Relaxed structures from a DFT study of these cases:
- a 2-atom Pd cluster on TiN(111), with a full layer of O in the places of the next N
- a single Pd adatom on TiN(111), with a full layer of O in the places of the next N
- a 3-atom Pd cluster on TiN(111), with a full layer of O in the places of the next N
- a 4-atom Pd cluster on TiN(111), with a full layer of O in the places of the next N
- a 5-atom Pd cluster on TiN(111), with a full layer of O in the places of the next N
- a 6-atom Pd cluster on TiN(111), with a full layer of O in the places of the next N

They can include metastable forms and reference structures, such as a clean host or a free molecule. Learned potentials proposed many of the starting structures, and made any amorphous part.

A slab (N36O24Pd6Ti48, net moment 3.1 μB), relaxed in r2SCAN+rVV10 with the first 48 atoms held:
114
Lattice="10.3475 0 0 -5.1737 8.9612 0 0 0 27.7" pbc="T T F"
O 1.725 0 2
O 6.898 0 2
O -0.862 1.494 2
O 4.311 1.494 2
O 1.725 2.987 2
O 6.898 2.987 2
O -0.862 4.481 2
O 4.311 4.481 2
O -3.449 5.974 2
O 1.725 5.974 2
O -0.862 7.468 2
O 4.311 7.468 2
Ti 3.449 0 2.95
Ti 8.623 0 2.95
Ti 0.862 1.494 2.95
Ti 6.036 1.494 2.95
Ti -1.725 2.987 2.95
Ti 3.449 2.987 2.95
Ti 0.862 4.481 2.95
Ti 6.036 4.481 2.95
Ti -1.725 5.974 2.95
Ti 3.449 5.974 2.95
Ti -4.312 7.468 2.95
Ti 0.862 7.468 2.95
N 0 0 4.17
N 5.174 0 4.17
N 2.587 1.494 4.17
N 7.761 1.494 4.17
N 0 2.987 4.17
N 5.174 2.987 4.17
N -2.587 4.481 4.17
N 2.587 4.481 4.17
N 0 5.974 4.17
N 5.174 5.974 4.17
N -2.587 7.468 4.17
N 2.587 7.468 4.17
Ti 1.725 0 5.389
Ti 6.898 0 5.389
Ti -0.862 1.494 5.389
Ti 4.311 1.494 5.389
Ti 1.725 2.987 5.389
Ti 6.898 2.987 5.389
Ti -0.862 4.481 5.389
Ti 4.311 4.481 5.389
Ti -3.449 5.974 5.389
Ti 1.725 5.974 5.389
Ti -0.862 7.468 5.389
Ti 4.311 7.468 5.389
N 3.45 0 6.609
N 8.624 0.001 6.611
N 0.861 1.495 6.611
N 6.035 1.492 6.61
N -1.724 2.985 6.611
N 3.449 2.989 6.611
N 0.862 4.482 6.61
N 6.034 4.48 6.611
N -1.724 5.975 6.608
N 3.451 5.973 6.611
N -4.31 7.468 6.61
N 0.862 7.468 6.609
Ti 2.588 1.492 7.814
Ti 7.758 1.493 7.828
Ti 0.001 2.99 7.827
Ti 5.175 2.984 7.828
Ti -2.586 4.483 7.812
Ti 2.585 4.481 7.828
Ti -0.003 5.98 7.827
Ti 5.176 5.976 7.827
Ti -2.58 7.468 7.826
Ti 2.584 7.468 7.814
Ti -5.173 8.96 7.828
Ti -0.004 8.955 7.828
N 1.715 0.004 9.057
N 6.906 0.006 9.058
N -0.863 1.493 9.059
N 4.313 1.504 9.058
N 1.727 2.984 9.061
N 6.9 2.99 9.061
N -0.861 4.47 9.056
N 4.311 4.48 9.059
N 1.733 5.968 9.058
N 6.889 5.97 9.056
N -0.862 7.468 9.051
N 4.307 7.468 9.061
Ti 3.447 0.003 10.227
Ti -1.727 5.971 10.224
Ti 0.866 7.467 10.228
Ti 8.635 0.008 10.291
Ti 0.849 1.502 10.29
Ti 6.041 1.503 10.301
Ti 3.449 3.001 10.291
Ti 8.623 2.971 10.288
Ti 0.868 4.471 10.298
Ti 6.022 4.473 10.288
Ti 3.462 5.967 10.29
Ti 6.024 7.468 10.299
O 7.756 1.494 11.248
O 0.001 2.992 11.246
O 5.176 2.983 11.248
O 2.583 4.482 11.246
O 5.177 5.977 11.246
O -5.171 8.958 11.246
O 5.183 0.017 11.26
O 2.58 1.503 11.305
O 7.755 4.472 11.303
O 0.008 5.956 11.259
O -2.607 7.466 11.259
O 2.598 7.467 11.305
Pd 2.802 1.067 13.341
Pd -2.378 4.846 13.346
Pd 2.109 7.439 13.341
Pd -0.09 6.072 13.373
Pd -2.456 7.44 13.373
Pd -0.085 8.813 13.372

A slab (N36O24Pd6Ti48, net moment 2.6 μB), relaxed in r2SCAN+rVV10 with the first 48 atoms held:
114
Lattice="10.3475 0 0 -5.1737 8.9612 0 0 0 27.7" pbc="T T F"
O 1.725 0 2
O 6.898 0 2
O -0.862 1.494 2
O 4.311 1.494 2
O 1.725 2.987 2
O 6.898 2.987 2
O -0.862 4.481 2
O 4.311 4.481 2
O -3.449 5.974 2
O 1.725 5.974 2
O -0.862 7.468 2
O 4.311 7.468 2
Ti 3.449 0 2.95
Ti 8.623 0 2.95
Ti 0.862 1.494 2.95
Ti 6.036 1.494 2.95
Ti -1.725 2.987 2.95
Ti 3.449 2.987 2.95
Ti 0.862 4.481 2.95
Ti 6.036 4.481 2.95
Ti -1.725 5.974 2.95
Ti 3.449 5.974 2.95
Ti -4.312 7.468 2.95
Ti 0.862 7.468 2.95
N 0 0 4.17
N 5.174 0 4.17
N 2.587 1.494 4.17
N 7.761 1.494 4.17
N 0 2.987 4.17
N 5.174 2.987 4.17
N -2.587 4.481 4.17
N 2.587 4.481 4.17
N 0 5.974 4.17
N 5.174 5.974 4.17
N -2.587 7.468 4.17
N 2.587 7.468 4.17
Ti 1.725 0 5.389
Ti 6.898 0 5.389
Ti -0.862 1.494 5.389
Ti 4.311 1.494 5.389
Ti 1.725 2.987 5.389
Ti 6.898 2.987 5.389
Ti -0.862 4.481 5.389
Ti 4.311 4.481 5.389
Ti -3.449 5.974 5.389
Ti 1.725 5.974 5.389
Ti -0.862 7.468 5.389
Ti 4.311 7.468 5.389
N 3.447 -0.001 6.608
N 8.62 0.002 6.61
N 0.864 1.495 6.609
N 6.037 1.493 6.609
N -1.723 2.987 6.608
N 3.455 2.987 6.609
N 0.865 4.478 6.609
N 6.037 4.482 6.609
N -1.727 5.973 6.609
N 3.449 5.975 6.609
N 0.86 7.466 6.607
N 6.032 7.47 6.609
Ti -0.003 0.007 7.819
Ti 2.591 1.496 7.818
Ti 7.761 1.503 7.831
Ti 0 2.986 7.829
Ti 5.183 2.988 7.827
Ti 2.592 4.477 7.817
Ti 7.761 4.472 7.83
Ti -0.001 5.968 7.812
Ti 5.172 5.975 7.82
Ti -2.592 7.467 7.812
Ti 2.582 7.467 7.814
Ti -0.003 8.958 7.814
N -0.858 1.491 9.062
N 4.304 1.488 9.056
N 1.722 2.987 9.056
N 6.896 2.988 9.062
N -0.857 4.484 9.057
N 4.306 4.484 9.06
N -3.451 5.983 9.056
N 1.728 5.979 9.059
N -0.858 7.474 9.056
N 4.315 7.462 9.059
N -3.447 8.958 9.06
N 1.722 8.951 9.054
Ti 6.026 1.488 10.247
Ti 8.62 2.985 10.242
Ti 3.447 0.009 10.315
Ti 0.864 1.487 10.284
Ti 3.426 2.99 10.276
Ti 0.868 4.491 10.275
Ti 6.032 4.481 10.255
Ti -1.709 5.988 10.267
Ti 3.454 5.969 10.314
Ti -4.31 7.465 10.317
Ti 0.865 7.473 10.321
Ti 3.463 8.949 10.271
O 2.592 1.491 11.243
O 2.593 4.483 11.245
O 0.001 5.98 11.236
O 5.172 5.983 11.245
O -2.59 7.471 11.236
O 2.58 7.463 11.236
O -0.005 8.951 11.238
O 5.173 8.959 11.239
O 7.745 1.457 11.26
O 0.037 2.994 11.291
O 5.149 2.975 11.281
O -2.573 4.519 11.257
Pd -0.5 3.153 13.349
Pd 7.719 1.719 13.361
Pd 5.532 3.119 13.374
Pd 7.653 4.55 13.382
Pd 8.623 2.669 15.534
Pd 6.472 3.955 15.575

A slab (N36O24Pd6Ti48, net moment 2.8 μB), relaxed in r2SCAN+rVV10 with the first 48 atoms held:
114
Lattice="10.3475 0 0 -5.1737 8.9612 0 0 0 27.7" pbc="T T F"
O 1.725 0 2
O 6.898 0 2
O -0.862 1.494 2
O 4.311 1.494 2
O 1.725 2.987 2
O 6.898 2.987 2
O -0.862 4.481 2
O 4.311 4.481 2
O -3.449 5.974 2
O 1.725 5.974 2
O -0.862 7.468 2
O 4.311 7.468 2
Ti 3.449 0 2.95
Ti 8.623 0 2.95
Ti 0.862 1.494 2.95
Ti 6.036 1.494 2.95
Ti -1.725 2.987 2.95
Ti 3.449 2.987 2.95
Ti 0.862 4.481 2.95
Ti 6.036 4.481 2.95
Ti -1.725 5.974 2.95
Ti 3.449 5.974 2.95
Ti -4.312 7.468 2.95
Ti 0.862 7.468 2.95
N 0 0 4.17
N 5.174 0 4.17
N 2.587 1.494 4.17
N 7.761 1.494 4.17
N 0 2.987 4.17
N 5.174 2.987 4.17
N -2.587 4.481 4.17
N 2.587 4.481 4.17
N 0 5.974 4.17
N 5.174 5.974 4.17
N -2.587 7.468 4.17
N 2.587 7.468 4.17
Ti 1.725 0 5.389
Ti 6.898 0 5.389
Ti -0.862 1.494 5.389
Ti 4.311 1.494 5.389
Ti 1.725 2.987 5.389
Ti 6.898 2.987 5.389
Ti -0.862 4.481 5.389
Ti 4.311 4.481 5.389
Ti -3.449 5.974 5.389
Ti 1.725 5.974 5.389
Ti -0.862 7.468 5.389
Ti 4.311 7.468 5.389
N 8.625 0.001 6.609
N 0.866 1.494 6.609
N 6.037 1.494 6.608
N -1.722 2.986 6.609
N 3.449 2.988 6.608
N 0.862 4.483 6.609
N 6.034 4.477 6.609
N -1.727 5.973 6.609
N 3.447 5.976 6.609
N 0.86 7.471 6.609
N 6.036 7.465 6.609
N -1.725 8.96 6.608
Ti 0.005 0 7.815
Ti 5.17 0.007 7.827
Ti 2.595 1.493 7.827
Ti 7.761 1.494 7.824
Ti 0.005 2.987 7.815
Ti 5.17 2.98 7.827
Ti 2.586 4.481 7.824
Ti 7.758 4.476 7.814
Ti -0.003 5.978 7.815
Ti 5.171 5.97 7.815
Ti -2.587 7.467 7.824
Ti 2.584 7.472 7.815
N 4.312 1.494 9.062
N 9.477 1.494 9.058
N 1.718 2.991 9.057
N 6.905 2.991 9.057
N -0.862 4.481 9.062
N 4.311 4.488 9.057
N -3.445 5.982 9.058
N 1.729 5.967 9.058
N -0.863 7.46 9.057
N 4.312 7.468 9.062
N -3.456 8.957 9.057
N 1.731 8.958 9.057
Ti 6.044 1.493 10.248
Ti 3.446 2.995 10.248
Ti -1.729 8.955 10.248
Ti 8.616 0.001 10.311
Ti 0.841 1.494 10.264
Ti 8.617 2.987 10.311
Ti 0.867 4.476 10.311
Ti 6.047 4.499 10.265
Ti -1.721 5.98 10.311
Ti 3.453 5.969 10.311
Ti 0.873 7.45 10.264
Ti -4.308 7.474 10.311
O 7.768 1.494 11.242
O 0 2.991 11.239
O -2.584 4.479 11.239
O 2.583 4.487 11.242
O -0.003 5.972 11.239
O 5.171 5.976 11.238
O -2.591 7.46 11.242
O 2.59 7.469 11.238
O 5.173 8.958 11.239
O 2.56 1.494 11.272
O 5.187 3.011 11.272
O 0.014 8.938 11.271
Pd 5.031 0.165 13.365
Pd 2.803 1.532 13.365
Pd 5.101 2.778 13.365
Pd 3.545 0.216 15.53
Pd 5.801 1.466 15.53
Pd 3.59 2.795 15.53

A slab (N36O24Pd6Ti48, net moment 2.6 μB), relaxed in RPBE with the first 48 atoms held:
114
Lattice="10.3475 0 0 -5.1737 8.9612 0 0 0 27.7" pbc="T T F"
O 1.725 0 2
O 6.898 0 2
O -0.862 1.494 2
O 4.311 1.494 2
O 1.725 2.987 2
O 6.898 2.987 2
O -0.862 4.481 2
O 4.311 4.481 2
O -3.449 5.974 2
O 1.725 5.974 2
O -0.862 7.468 2
O 4.311 7.468 2
Ti 3.449 0 2.95
Ti 8.623 0 2.95
Ti 0.862 1.494 2.95
Ti 6.036 1.494 2.95
Ti -1.725 2.987 2.95
Ti 3.449 2.987 2.95
Ti 0.862 4.481 2.95
Ti 6.036 4.481 2.95
Ti -1.725 5.974 2.95
Ti 3.449 5.974 2.95
Ti -4.312 7.468 2.95
Ti 0.862 7.468 2.95
N 0 0 4.17
N 5.174 0 4.17
N 2.587 1.494 4.17
N 7.761 1.494 4.17
N 0 2.987 4.17
N 5.174 2.987 4.17
N -2.587 4.481 4.17
N 2.587 4.481 4.17
N 0 5.974 4.17
N 5.174 5.974 4.17
N -2.587 7.468 4.17
N 2.587 7.468 4.17
Ti 1.725 0 5.389
Ti 6.898 0 5.389
Ti -0.862 1.494 5.389
Ti 4.311 1.494 5.389
Ti 1.725 2.987 5.389
Ti 6.898 2.987 5.389
Ti -0.862 4.481 5.389
Ti 4.311 4.481 5.389
Ti -3.449 5.974 5.389
Ti 1.725 5.974 5.389
Ti -0.862 7.468 5.389
Ti 4.311 7.468 5.389
N 3.45 0.002 6.641
N 8.623 0 6.643
N 0.864 1.494 6.642
N 6.034 1.494 6.641
N -1.724 2.987 6.643
N 3.45 2.986 6.641
N 0.862 4.481 6.643
N 6.035 4.479 6.642
N -1.725 5.974 6.643
N 3.449 5.975 6.643
N -4.312 7.467 6.643
N 0.861 7.47 6.642
Ti 0.001 0.003 7.878
Ti 5.171 0.005 7.883
Ti 2.592 1.494 7.883
Ti 7.754 1.494 7.866
Ti 0.001 2.985 7.878
Ti 5.171 2.983 7.883
Ti 2.59 4.475 7.866
Ti 7.758 4.481 7.878
Ti 0.002 5.976 7.878
Ti 5.176 5.972 7.878
Ti -2.583 7.474 7.866
Ti 2.584 7.467 7.878
N 4.311 1.494 9.128
N 9.483 1.494 9.131
N 1.718 2.992 9.131
N 6.905 2.991 9.131
N -0.862 4.481 9.13
N 4.311 4.489 9.131
N -3.448 5.976 9.131
N 1.726 5.973 9.131
N -0.863 7.46 9.131
N 4.311 7.468 9.13
N -3.456 8.957 9.131
N 1.732 8.958 9.131
Ti 3.449 0 10.331
Ti 6.036 1.494 10.331
Ti 3.45 2.987 10.331
Ti 0.863 1.494 10.387
Ti -1.716 2.99 10.381
Ti 0.856 4.487 10.381
Ti 6.036 4.481 10.387
Ti -1.727 5.966 10.381
Ti 3.447 5.983 10.381
Ti 0.862 7.468 10.386
Ti 6.03 7.462 10.381
Ti 3.458 8.959 10.381
O 0 0.003 11.362
O 2.565 1.494 11.399
O 7.772 1.494 11.444
O 0 2.985 11.362
O 5.185 3.006 11.399
O 2.581 4.491 11.444
O 7.758 4.482 11.362
O 0.002 5.976 11.362
O 5.176 5.973 11.362
O -2.593 7.458 11.444
O 2.584 7.467 11.362
O 0.011 8.943 11.399
Pd 5.113 0.106 13.639
Pd 2.709 1.494 13.638
Pd 7.354 1.494 13.593
Pd 5.112 2.882 13.638
Pd 2.79 4.129 13.593
Pd -2.383 7.82 13.593

A slab (N36O24Pd6Ti48), relaxed in PBEsol with the first 48 atoms held:
114
Lattice="10.3475 0 0 -5.1737 8.9612 0 0 0 27.7" pbc="T T F"
O 1.725 0 2
O 6.898 0 2
O -0.862 1.494 2
O 4.311 1.494 2
O 1.725 2.987 2
O 6.898 2.987 2
O -0.862 4.481 2
O 4.311 4.481 2
O -3.449 5.974 2
O 1.725 5.974 2
O -0.862 7.468 2
O 4.311 7.468 2
Ti 3.449 0 2.95
Ti 8.623 0 2.95
Ti 0.862 1.494 2.95
Ti 6.036 1.494 2.95
Ti -1.725 2.987 2.95
Ti 3.449 2.987 2.95
Ti 0.862 4.481 2.95
Ti 6.036 4.481 2.95
Ti -1.725 5.974 2.95
Ti 3.449 5.974 2.95
Ti -4.312 7.468 2.95
Ti 0.862 7.468 2.95
N 0 0 4.17
N 5.174 0 4.17
N 2.587 1.494 4.17
N 7.761 1.494 4.17
N 0 2.987 4.17
N 5.174 2.987 4.17
N -2.587 4.481 4.17
N 2.587 4.481 4.17
N 0 5.974 4.17
N 5.174 5.974 4.17
N -2.587 7.468 4.17
N 2.587 7.468 4.17
Ti 1.725 0 5.389
Ti 6.898 0 5.389
Ti -0.862 1.494 5.389
Ti 4.311 1.494 5.389
Ti 1.725 2.987 5.389
Ti 6.898 2.987 5.389
Ti -0.862 4.481 5.389
Ti 4.311 4.481 5.389
Ti -3.449 5.974 5.389
Ti 1.725 5.974 5.389
Ti -0.862 7.468 5.389
Ti 4.311 7.468 5.389
N 3.452 0.004 6.598
N 8.624 0.001 6.596
N 0.868 1.494 6.595
N 6.031 1.494 6.598
N -1.724 2.986 6.596
N 3.451 2.983 6.598
N 0.863 4.482 6.596
N 6.033 4.476 6.595
N -1.726 5.974 6.596
N 3.448 5.974 6.596
N -4.311 7.467 6.596
N 0.859 7.473 6.595
Ti 0.003 0.003 7.792
Ti 5.17 0.006 7.817
Ti 2.593 1.494 7.817
Ti 7.754 1.494 7.79
Ti 0.003 2.984 7.792
Ti 5.17 2.982 7.816
Ti 2.59 4.475 7.79
Ti 7.757 4.48 7.792
Ti 0.001 5.978 7.792
Ti 5.175 5.971 7.792
Ti -2.583 7.474 7.79
Ti 2.583 7.469 7.792
N -0.862 1.494 9.015
N 4.311 1.494 9.035
N 1.714 2.994 9.024
N 6.909 2.993 9.024
N -0.862 4.481 9.016
N 4.311 4.493 9.024
N -3.449 5.974 9.015
N 1.725 5.974 9.015
N -0.863 7.456 9.024
N 4.311 7.468 9.016
N -3.459 8.955 9.024
N 1.735 8.956 9.024
Ti 0.848 1.494 10.248
Ti 6.04 1.494 10.2
Ti -1.721 2.993 10.243
Ti 3.447 2.99 10.2
Ti 0.855 4.481 10.243
Ti 6.043 4.493 10.248
Ti -1.721 5.968 10.243
Ti 3.452 5.981 10.243
Ti 0.869 7.456 10.248
Ti 6.029 7.468 10.243
Ti -1.726 8.958 10.2
Ti 3.453 8.955 10.243
O 10.345 0 11.19
O 2.548 1.494 11.233
O -0.003 2.987 11.19
O 5.193 3.021 11.233
O -2.585 4.483 11.19
O 0.001 5.972 11.19
O 5.175 5.977 11.19
O 2.588 7.465 11.19
O 0.019 8.928 11.232
O 7.807 1.494 11.26
O 2.564 4.521 11.26
O -2.61 7.427 11.26
Pd 7.245 1.493 13.243
Pd 2.846 4.033 13.243
Pd -2.328 7.915 13.243
Pd 5.095 0.136 13.29
Pd 2.745 1.493 13.29
Pd 5.096 2.851 13.29

A slab (N36O24Pd6Ti48, net moment 1.9 μB), relaxed in RPBE with the first 48 atoms held:
114
Lattice="10.3475 0 0 -5.1737 8.9612 0 0 0 27.7" pbc="T T F"
O 1.725 0 2
O 6.898 0 2
O -0.862 1.494 2
O 4.311 1.494 2
O 1.725 2.987 2
O 6.898 2.987 2
O -0.862 4.481 2
O 4.311 4.481 2
O -3.449 5.974 2
O 1.725 5.974 2
O -0.862 7.468 2
O 4.311 7.468 2
Ti 3.449 0 2.95
Ti 8.623 0 2.95
Ti 0.862 1.494 2.95
Ti 6.036 1.494 2.95
Ti -1.725 2.987 2.95
Ti 3.449 2.987 2.95
Ti 0.862 4.481 2.95
Ti 6.036 4.481 2.95
Ti -1.725 5.974 2.95
Ti 3.449 5.974 2.95
Ti -4.312 7.468 2.95
Ti 0.862 7.468 2.95
N 0 0 4.17
N 5.174 0 4.17
N 2.587 1.494 4.17
N 7.761 1.494 4.17
N 0 2.987 4.17
N 5.174 2.987 4.17
N -2.587 4.481 4.17
N 2.587 4.481 4.17
N 0 5.974 4.17
N 5.174 5.974 4.17
N -2.587 7.468 4.17
N 2.587 7.468 4.17
Ti 1.725 0 5.389
Ti 6.898 0 5.389
Ti -0.862 1.494 5.389
Ti 4.311 1.494 5.389
Ti 1.725 2.987 5.389
Ti 6.898 2.987 5.389
Ti -0.862 4.481 5.389
Ti 4.311 4.481 5.389
Ti -3.449 5.974 5.389
Ti 1.725 5.974 5.389
Ti -0.862 7.468 5.389
Ti 4.311 7.468 5.389
N 3.447 0 6.64
N 8.62 0.004 6.642
N 0.863 1.496 6.642
N 6.038 1.494 6.642
N -1.723 2.987 6.642
N 3.455 2.987 6.641
N 0.864 4.477 6.642
N 6.038 4.48 6.642
N -1.727 5.971 6.642
N 3.449 5.974 6.641
N 0.86 7.466 6.64
N 6.032 7.47 6.641
Ti -0.004 0.007 7.873
Ti 2.59 1.497 7.873
Ti 7.761 1.503 7.886
Ti -0.001 2.986 7.884
Ti 5.183 2.987 7.883
Ti 2.592 4.476 7.872
Ti 7.761 4.472 7.886
Ti -0.001 5.969 7.867
Ti 5.174 5.973 7.874
Ti -2.591 7.465 7.865
Ti 2.584 7.468 7.866
Ti -0.001 8.96 7.869
N -0.859 1.492 9.137
N 4.306 1.489 9.13
N 1.725 2.987 9.13
N 6.898 2.989 9.139
N -0.858 4.484 9.133
N 4.309 4.484 9.134
N -3.451 5.981 9.131
N 1.728 5.977 9.13
N -0.86 7.472 9.127
N 4.314 7.463 9.129
N -3.447 8.959 9.131
N 1.721 8.952 9.127
Ti 6.028 1.491 10.344
Ti 8.621 2.986 10.341
Ti 3.447 0.009 10.402
Ti 0.863 1.492 10.377
Ti 3.433 2.99 10.371
Ti 0.866 4.485 10.37
Ti 6.034 4.479 10.354
Ti -1.714 5.983 10.362
Ti 3.453 5.969 10.401
Ti -4.31 7.466 10.404
Ti 0.864 7.472 10.408
Ti 3.461 8.952 10.361
O 2.593 1.49 11.366
O 7.747 1.459 11.408
O 0.033 2.994 11.437
O 5.156 2.977 11.429
O -2.574 4.516 11.409
O 2.593 4.484 11.365
O 0.003 5.982 11.355
O 5.17 5.986 11.363
O -2.591 7.473 11.357
O 2.58 7.462 11.357
O -0.007 8.948 11.36
O 5.173 8.958 11.358
Pd 7.751 1.646 13.56
Pd -0.409 3.075 13.599
Pd 5.497 3.052 13.61
Pd 7.675 4.494 13.613
Pd 8.632 2.535 15.812
Pd 6.458 3.903 15.868

A slab (N36O24Pd6Ti48), relaxed in PBEsol with the first 48 atoms held:
114
Lattice="10.3475 0 0 -5.1737 8.9612 0 0 0 27.7" pbc="T T F"
O 1.725 0 2
O 6.898 0 2
O -0.862 1.494 2
O 4.311 1.494 2
O 1.725 2.987 2
O 6.898 2.987 2
O -0.862 4.481 2
O 4.311 4.481 2
O -3.449 5.974 2
O 1.725 5.974 2
O -0.862 7.468 2
O 4.311 7.468 2
Ti 3.449 0 2.95
Ti 8.623 0 2.95
Ti 0.862 1.494 2.95
Ti 6.036 1.494 2.95
Ti -1.725 2.987 2.95
Ti 3.449 2.987 2.95
Ti 0.862 4.481 2.95
Ti 6.036 4.481 2.95
Ti -1.725 5.974 2.95
Ti 3.449 5.974 2.95
Ti -4.312 7.468 2.95
Ti 0.862 7.468 2.95
N 0 0 4.17
N 5.174 0 4.17
N 2.587 1.494 4.17
N 7.761 1.494 4.17
N 0 2.987 4.17
N 5.174 2.987 4.17
N -2.587 4.481 4.17
N 2.587 4.481 4.17
N 0 5.974 4.17
N 5.174 5.974 4.17
N -2.587 7.468 4.17
N 2.587 7.468 4.17
Ti 1.725 0 5.389
Ti 6.898 0 5.389
Ti -0.862 1.494 5.389
Ti 4.311 1.494 5.389
Ti 1.725 2.987 5.389
Ti 6.898 2.987 5.389
Ti -0.862 4.481 5.389
Ti 4.311 4.481 5.389
Ti -3.449 5.974 5.389
Ti 1.725 5.974 5.389
Ti -0.862 7.468 5.389
Ti 4.311 7.468 5.389
N 3.447 0 6.594
N 8.62 0.005 6.596
N 0.862 1.496 6.596
N 6.039 1.495 6.596
N -1.723 2.987 6.597
N 3.456 2.987 6.595
N 0.863 4.477 6.596
N 6.039 4.48 6.597
N -1.728 5.97 6.596
N 3.449 5.974 6.594
N 0.86 7.465 6.593
N 6.032 7.47 6.595
Ti -0.004 0.006 7.795
Ti 2.589 1.496 7.793
Ti 7.761 1.503 7.811
Ti -0.002 2.986 7.81
Ti 5.183 2.988 7.807
Ti 2.591 4.477 7.792
Ti 7.761 4.472 7.812
Ti -0.001 5.969 7.789
Ti 5.174 5.973 7.796
Ti -2.591 7.466 7.787
Ti 2.585 7.468 7.787
Ti -0.001 8.96 7.788
N -0.858 1.49 9.03
N 4.302 1.488 9.019
N 1.724 2.987 9.018
N 6.898 2.989 9.035
N -0.856 4.486 9.025
N 4.308 4.484 9.026
N -3.452 5.982 9.024
N 1.729 5.979 9.02
N -0.857 7.476 9.017
N 4.315 7.461 9.02
N 1.721 8.95 9.018
N -3.447 8.958 9.022
Ti 0.866 1.486 10.238
Ti 6.021 1.486 10.204
Ti -1.722 2.986 10.204
Ti 3.423 2.989 10.229
Ti 0.869 4.491 10.23
Ti 6.03 4.483 10.22
Ti -1.707 5.992 10.221
Ti 3.465 8.944 10.223
Ti 3.446 0.009 10.264
Ti 3.453 5.969 10.264
Ti -4.31 7.465 10.267
Ti 0.865 7.473 10.27
O 7.739 1.447 11.229
O 2.593 1.489 11.194
O -2.568 4.528 11.231
O 2.594 4.485 11.195
O 0.005 5.984 11.187
O 5.169 5.988 11.197
O -2.592 7.474 11.187
O 2.579 7.461 11.187
O -0.008 8.947 11.191
O 5.174 8.957 11.189
O 0.053 2.995 11.261
O 5.141 2.968 11.251
Pd 7.737 1.752 13.242
Pd -0.478 3.132 13.259
Pd 5.527 3.108 13.276
Pd 7.654 4.504 13.277
Pd 8.589 2.662 15.409
Pd 6.458 3.947 15.461
